DFT results

According to DFT-PBEsol, As_O in NbAlSr2O6 (Fm-3m, #225) (1 in 24) has a net spin moment of the cell of 1 μB and a largest spin moment on one atom of 0.286 μB.